HSE06-D3(BJ)//r2SCAN+rVV10 gives the reaction N-H* + MoO2Br2 → N-MoO2Br* + HBr at a full inhibitor layer of acetylacetone (enol) (bound by Hacac + NH2* → C5H7O2* + NH3; 3.4 per nm²) on a-Si3N4 with 4.3 NH2/nm² and 4.3 NH/nm² (1.16 nm² surface unit cell) (remark: not checked against measurements; its edge-sharing tetrahedra may be unusually reactive; one patch of a glass that a learned potential made; other bonds change too; the slab has a lower form) a reaction energy from the separated reactants to the adsorbed products of 0.04 eV.
rev-vdW-DF2 gives dissociation of adsorbed SiH3OCH3 into SiH2OCH3* and H* on Si-terminated TaSi2(10-12) (remark: not checked against measurements; the surface itself rearranges) a reaction energy at infinite separation of the adsorbed species of -0.53 eV.
r2SCAN+rVV10//rev-vdW-DF2 predicts that the reaction AlH(CH3)2Cl* + Rh(CO)2* → Rh(CH3)(CO)2* + AlH(CH3)Cl* on Al/Rh-terminated RhAl(110) (remark: this method puts whole depositions too far uphill; a bond is so stretched that an adsorbate may be little more than its pieces) has a reaction energy at infinite separation of the adsorbed species of 0.30 eV.
rev-vdW-DF2//r2SCAN+rVV10 gives the reaction [C2H3O2]* + Ru(dmpd)2 → dmpd* + [C2H3O2]Ru(dmpd) (Ru(dmpd)2 = bis(2,4-dimethylpentadienyl)ruthenium) at a full inhibitor layer of acetic acid (bound by AcOH + OH* → C2H3O2* + H2O; 3.4 per nm²), less one molecule per cell, on amorphous SiO2 with 4.1 OH/nm² (1.45 nm² surface unit cell) (remark: not checked against measurements; a spectator ligand has slipped on or left its metal; one patch of a glass that a learned potential made; the slab has a lower form) a reaction energy from the separated reactants to the adsorbed products of 0.67 eV.
optB88-vdW//rev-vdW-DF2 gives the reaction Ta(CH3)3Cl* + Al(CH3)2Cl2* → Ta(CH3)4Cl* + Al(CH3)Cl2* on Al-terminated Al3Ta(110) (remark: this method puts whole depositions too far uphill) a reaction energy at infinite separation of the adsorbed species of 0.52 eV.
RPBE//rev-vdW-DF2 gives the Langmuir–Hinshelwood step NH3* + O* → NH2* + OH* on the (110) surface of Mo precovered with 10.7 O per nm² (1.12 nm² surface supercell) (remark: not checked against measurements; the layer has a lower arrangement that the search missed) a reaction energy at infinite separation of the adsorbed species of 0.50 eV.
rev-vdW-DF2 predicts that the conversion of CH* + O* to OH* + C* on the Rh(211) slab (remark: not checked against measurements) has a reaction energy at infinite separation of the adsorbed species of -0.27 eV.
optB88-vdW//rev-vdW-DF2 gives the reaction CHCO* → CHC* + O* on Ru(0001) (remark: not checked against measurements) a reaction energy at infinite separation of the adsorbed species of -0.85 eV.